DFT results

| formula | space group | system | method | remark | result |
|---|---|---|---|---|---|
| NbNi3 | Pmmn | r2SCAN structure, axes a < c < b | HSE06 | - | ballistic-limit conductance per cross-sectional area, current crossing the (001) plane 0.332 ×10¹⁵ S/m²; ballistic-limit conductance per cross-sectional area, current crossing the (100) plane 0.591 ×10¹⁵ S/m²; ballistic-limit conductance per cross-sectional area, current crossing the (010) plane 0.672 ×10¹⁵ S/m²; ballistic-limit conductance per cross-sectional area, current crossing the (110) plane 0.586 ×10¹⁵ S/m²; ballistic-limit conductance per cross-sectional area, current crossing the (101) plane 0.507 ×10¹⁵ S/m²; ballistic-limit conductance per cross-sectional area, current crossing the (011) plane 0.534 ×10¹⁵ S/m² |
| monoclinic HfO2(010) between TiN(001) electrodes with 7.5 more O per nm² | - | Si on Hf's site (3.4 Å into the monoclinic HfO2(010) from the electrode's outer plane; nearest its centre are Si at 0.0 Å, O at 1.7 Å and O at 1.7 Å) in a stack | PBEsol on r2SCAN geometries | atoms' shifts narrowly missed their lab check; one small model of the interface | O 1s ΔBE due to the defect (initial state, single atom, r = 3.1 Å from the defect centre) 0.25 eV; initial-state Hf 4f core-level shift (CLS) in binding energy due to the defect for a single atom at 3.1 Å from its centre (lower in value of 2 inequivalent sites there) 0.08 eV; initial-state Hf 4f BE shift due to the defect for the atom with the higher of 2 distinct values 3.1 Å from its center 0.26 eV; O 1s ΔBE due to the defect (initial state, single atom, r = 3.2 Å from the defect centre) -0.29 eV; initial-state O 1s core-level shift (CLS) in binding energy due to the defect for a single atom at 3.4 Å from its centre (lower in value of 2 inequivalent sites there) -0.36 eV; initial-state O 1s BE shift due to the defect for the atom with the higher of 2 distinct values 3.4 Å from its center 0.09 eV |
| Al | Fm-3m | jump of one solute W atom into a neighboring Al vacancy, jump vector (0, 0.5, 0.5) in fractional coordinates, jump length 2.83 Å | RPBE + a wind-force scattering model | the same calculation in r2SCAN missed its lab check | electron-wind coefficient K = Z*_wind ρ for current along the jump (negative for a push along the electron flow) -1511 μΩ-cm |
| GaMe3 adsorbed on bare cubic TaN(100), distorted | - | coverage 0.65 per nm², intact | r2SCAN+rVV10 | this method missed its lab check; the thin slab distorts; the surface is metastable, as it has a lower form | adsorption energy, negative when adsorption is favourable -1.76 eV |
| reaction CHNH2* → NH2* + CH* on Si/Ti-terminated C54-TiSi2(131) (axes a < b < c) | - | - | rev-vdW-DF2 | this method missed its lab check | reaction barrier measured from the adsorbed reactant 0.78 eV |
| stepped (0001) surface of 4H-SiC (bilayer step height), all other surface sites capped by H | - | reaction CH3* + H* → CH4(g) (recombinative desorption) at two neighbouring atoms of a step's edge (C-CH3 and C-H), A = 2.62 nm² per surface cell | ωB97M-V//r2SCAN+rVV10 | r2SCAN+rVV10 missed its lab check on barriers; a higher saddle may lie on the way; a spin crossing wasn't calculated; its electronic state is in doubt; the saddle covers only part of the step | reverse activation barrier measured from the adsorbed final state 0.78 eV |
| bare ruthenium(0001) versus amorphous HfO₂, OH coverage 6.7 nm⁻² | - | initial uptake of tetrakis(tert-butoxo)hafnium after the inhibitor butanal (100 Pa; a layer with a one-molecule gap in each cell wherever it stays), 10 Pa precursor partial pressure | transition-state theory on optB88-vdW//r2SCAN+rVV10 (no better than guessing on published processes) | r2SCAN+rVV10 missed its lab check on sticking probabilities; first steps on ideal surfaces, not a film's selectivity; one patch of a glass that a learned potential made; this approach missed its lab check on selectivity; uptake on HfO2 is rough; uptake on Ru(0001) may be too high | log10 uptake rate on Ru(0001) minus log10 uptake rate on HfO₂ at 250 °C -5.3; log10 uptake rate on Ru(0001) minus log10 uptake rate on HfO₂ at 350 °C -6.0 |
| fragmentation of surface-bound MoO(OH)Cl₂ into surface-bound MoOCl₂ and OH on the silicon-terminated (10-11) face of MoSi₂ in its hexagonal form | - | - | RPBE//rev-vdW-DF2 | this method puts whole depositions too far uphill | reaction energy relative to isolated adsorbed species, without coadsorbate interactions -0.84 eV |